Computed values

## InGaZnO4 quenched into the amorphous state at 3 K ps⁻¹, Ga atom (bonded to 4 O; 3.79 Å from the defect) at an O vacancy holding one H (charge -1; as H on metal; the missing O was bonded to 2 In and 1 Zn; nearest metals Zn at 1.4 Å, Ga at 1.5 Å, In at 2.4 Å, Zn at 2.9 Å and Zn at 3.5 Å)
LAK on r2SCAN geometries results
remark: such values missed their lab check; a learned potential made the glass; metals trap two of the electrons, and in HSE06 such forms are almost never as stable as charge +1
gallium-71 quadrupolar coupling C_Q: 12.5 MHz